Calculated properties

Within r2SCAN+rVV10, EtOH adsorbed on Cu(100), with half a layer of Cl in fourfold hollows (c(2×2)) (coverage 0.99 per nm², intact) is found to have a shortest nonbonded H···Cl distance between adsorbate H and surface Cl of 2.71 Å. Within r2SCAN+rVV10, CH4 on GaN(0001) covered by Cl at three-quarters of a monolayer, counted per top Ga atom (coverage 0.95 × 10¹⁴ cm⁻², molecular state) (remark: the slab has an unscreened polarization field) is found to have a shortest nonbonded H···Cl distance between adsorbate H and surface Cl of 3.15 Å and a largest Δd(C-H) on adsorption of 0.001 Å.